A W-on-Y antisite (WY) in O12WY6 (space group R-3) was studied in r2SCAN with HSE06 band edges, where its photoluminescence linewidth at 300 K for recombination of a valence-band hole with the defect in charge state +2 equals 0.69 eV.
A Ru substitutional on Ti (RuTi) in rutile O2Ti was studied in r2SCAN with HSE06 band edges, where its photoluminescence linewidth at 300 K for recombination of a valence-band hole with the defect in charge state 0 equals 0.61 eV.
Within r2SCAN with HSE06 band edges, Nb on Hf's site in CaBi2HfO6 (space group R3) is found to have a photoluminescence linewidth at 300 K for recombination of a valence-band hole with the defect in charge state 0 of 0.71 eV.
Within r2SCAN with HSE06 band edges, a vanadium substitutional on Mg in normal spinel Al2MgO4 is found to have a spectral width of the emission at T = 300 K (e⁻ capture, initial q = +2) of 0.85 eV.